Computed values

formula & space group & system & theory & remark & result \\
\hline
InGaZnO$_{4}$ & #10 & Fe-on-Ga substitution (Fe$_{Ga}$), with its cations ordered, net spin 4 μB at charge +1 and 5 μB at charge 0 & r2SCAN & - & configuration coordinate displacement ΔQ for the +1/0 transition 1.80 amu^½ Å; maximum ionic displacement between the +1 and 0 charge states 0.17 Å \\
α-quartz SiO2(0001) with 9.7 F per nm² & - & band of the Si-F stretch of F bonded to Si (the lower in wavenumber of 2 such; one mode per cell), 1.4 nm² cell & PBEsol & not checked against measurements; rough, from few k-points & total in-plane IR intensity per cell (both components added) 1500 km/mol \\